When an O atom (bonded to 3 In at 2.05 to 2.12 Å) in amorphous In-Zn-O with In:Zn = 1:1 (undefected host, quenched structure no. 4) is calculated with LAK on r²SCAN geometries (remark: such values missed their lab check; a learned potential made the glass), the ¹⁷O quadrupolar coupling constant C_Q is 5.02 MHz.
When a C atom (in a molecule with no bond to the surface; bonded to 2 H, C and Si) of intact adsorbed Si(nPr)(OMe)3 on SiO₂ (amorphous, 4.1 surface OH per nm²) (0.69 nm⁻² coverage) is calculated with HSE06 ΔSCF on r²SCAN+rVV10 geometries (remark: its lab check passed, but had no case like this; one small patch, and a learned potential made the glass; the surface is metastable, as it has a lower form), the binding energy Eb of the carbon 1s level with respect to the vacuum level of the surface without adsorbates (calibrated to one measured line) is 289.57 eV.
We ran DFT (r2SCAN) on an O atom (bonded to 3 In and 1 Zn; 2.23 Å from the defect) at an O vacancy (charge +2; the missing O was bonded to 2 In and 2 Zn; nearest metals Zn at 2.2 Å, In at 2.3 Å, In at 2.4 Å, Zn at 2.5 Å and Zn at 3.4 Å) in InGaZnO₄ in the amorphous state (remark: such values missed their lab check; a learned potential made the glass) and found that its ¹⁷O quadrupolar coupling constant C_Q is 3.59 MHz and its quadrupole asymmetry parameter η is 0.33.
When a Zn atom (with a share of the trapped electrons; neighbours O at 1.96 and 2.01 Å; nearest metal Zn at 2.53 Å; 1.6 Å from the defect) at an O vacancy (charge 0; the missing O was bonded to 4 Zn; nearest metals Zn at 1.5 Å, Zn at 1.6 Å, Zn at 2.3 Å, Zn at 2.4 Å and Zn at 3.6 Å) in amorphous Ga-Zn-O with Ga:Zn = 1:5 is calculated with r²SCAN ΔSCF (remark: not checked against measurements; a learned potential made the glass), the Zn 2p binding energy relative to the average for zinc in the defect-free film is 0.64 eV.
We ran LC-ωPBE-D3(BJ)/SMD//B3LYP-D4 on the aqueous cleavage of the Si-O bond of Si(C2H5)(OH)2-OSiH3 (a cluster model of a low-k film or a silane's monolayer) by water (helped by H3PO4) (explicit solvation by 3 further H2O, 1 mol dm⁻³ etchant, by an associative mechanism) (remark: this method missed its lab check) and found that its free energy of activation ΔG_act (25 °C, max. rise from reactants or any prior minimum) is 96.7 kJ/mol and its per-bond log10 TST rate (rate in s⁻¹) for 1 M etchant at T = 25 °C is -4.2.
When an O vacancy with added Cl near the interface of orthorhombic Hf0.5Zr0.5O2(100) on amorphous SiO2 (0.7 Å into the orthorhombic Hf0.5Zr0.5O2 from interface 1) is calculated with DFT (r2SCAN) (remark: one site in one model; not checked against measurements), the energy released on binding a free Cl atom, with the defect in charge state +1 both before and after is 3.35 eV, the energy released on binding a free Cl atom, with the defect in charge state 0 both before and after is 3.08 eV, the binding energy (positive if bound) relative to a free Cl atom (Fermi level at the VBM of orthorhombic Hf0.5Zr0.5O2) is -0.22 eV, the binding energy (positive if bound) relative to a free Cl atom (Fermi level at mid-gap of orthorhombic Hf0.5Zr0.5O2) is 2.00 eV and the binding energy (positive if bound) relative to a free Cl atom (Fermi level at the CBM of orthorhombic Hf0.5Zr0.5O2) is 3.08 eV.
We ran RPBE//rev-vdW-DF2 on the elementary step SiH₃SiH₂* + * → SiH₃* + SiH₂* on Ni(111) (remark: the path may rise further; a lower path, on which other bonds change too, may exist; only an estimate, as no saddle converged; further bonds break past the saddle) and found that its forward barrier Ea,fwd, referenced to the adsorbed reactant is 0.76 eV.
We ran rev-vdW-DF2 on O penetration into Ru(101̄0) (1.4 × 10¹⁴ O atoms/cm², from the preferred adsorption site to the preferred site up to 2.15 Å below the surface) and found that its effective barrier for the overall process, ZPE not included is 3.79 eV, its zero-point energy (ZPE) contribution to the activation barrier is 0.01 eV and its frequency factor at 300 °C is 4.2e+12 s⁻¹.
When an O atom (bonded to 2 In and 1 Ga at 1.84 to 2.19 Å) in amorphous indium gallium zinc oxide with an atomic ratio of In:Ga:Zn = 2:2:1 (undefected host, quenched structure no. 5) is calculated with DFT (r2SCAN) (remark: such values missed their lab check; a learned potential made the glass), the ¹⁷O quadrupolar coupling constant C_Q is -3.31 MHz and the quadrupole asymmetry parameter η is 0.66.
We ran ωB97M-V/SMD//B3LYP-D4 on Si(OSiH₃)₂(OH)-Cl (solvent: water) (bond at the dash intact, prior to any attack) and found that its Si-Cl Wiberg bond order (bond to the leaving group) is 0.83, its IAO partial charge of the central Si is 1.80 e, its charge of the departing Cl atom in the intrinsic atomic orbital basis is -0.38 e, its E_HOMO is -11.177 eV and its LUMO level (possibly a diffuse orbital) is 0.608 eV.
When interstitial O in a stack of amorphous ZrO2 between TiN(001) electrodes (2.0 Å from the electrode's outer plane at interface 2, 8.6×10¹³ per cm²) is calculated with hybrid DFT (HSE06) (remark: one site in one model; the defect moves or rebonds away from this site), the number of electrons donated to the metal gate by the defect, Bader partitioning is -0.13 and the charge state of the O atom by Bader charge partitioning is -1.36 e.
We ran ωB97M-V//r²SCAN+rVV10 on GaMe3 adsorbed on fluorinated monoclinic ZrO2(-111), with 18.0 F per nm² (not dissociated, surface concentration 0.75E14 cm-2) (remark: not checked against measurements; the surface is metastable, as it has a lower form; a bond of the surface opens) and found that its adsorption energy E_ads (negative = exothermic) is -0.71 eV.
When an adsorbate layer of CH₃C on CoSi₂(111) with Si termination (surface cell area 1.12 nm²) is calculated with r²SCAN+rVV10//rev-vdW-DF2 (remark: not checked against measurements; the surface itself rearranges), the adlayer formation energy per adsorbate at 3.6/nm², with gaseous CH₄ and H₂ as reference states is 2.52 eV, the adlayer formation energy per adsorbate at 5.4/nm², with gaseous CH₄ and H₂ as reference states is 2.51 eV, the adlayer formation energy per adsorbate at 6.3/nm², with gaseous CH₄ and H₂ as reference states is 2.50 eV, the adlayer formation energy per adsorbate at 7.2/nm², with gaseous CH₄ and H₂ as reference states is 2.57 eV and the adlayer formation energy per adsorbate at 8.1/nm², with gaseous CH₄ and H₂ as reference states is 2.55 eV.
We ran TASK on r²SCAN+rVV10 geometries on 2H-MoS2 (P63/mmc) with P on 2.08% of the S sites (7.7×10²⁰ cm⁻³) (bulk layered crystal, periodic array of neutral dopants, at the undoped r2SCAN+rVV10 lattice, no spin-orbit coupling) (remark: the same calculation in HSE06 missed its lab check) and found that its rigid-band optical effective mass of the undoped host along the c axis at the same hole density is 1.02 m_e and its optical effective mass perpendicular to the c axis of the undoped host in the rigid-band approximation at the same hole concentration is 0.748 m_e.
When silicon carbide (P6₃mc) (4H, relaxed (pure) shear in the (101̄1)[1̄21̄0] system) is calculated with DFT (r2SCAN), the Cauchy shear stress at 21% shear strain is 35.6 GPa, the Cauchy shear stress at 24.5% shear strain is 38.5 GPa, the Cauchy shear stress at 28% shear strain is 40.1 GPa, the Cauchy shear stress at 31.5% shear strain is 40.3 GPa and the Cauchy shear stress at 35% shear strain is 39.3 GPa.
When the etch reaction ZnF2(s) + 2 H2(g) → ZnH2(g) + 2 HF(g) of crystalline ZnF₂ (P42/mnm) is calculated with HSE06-D3(BJ)//r²SCAN+rVV10 (remark: only r2SCAN+rVV10 has a lab check's verdict), the overall reaction energy per atom removed is 3.37 eV.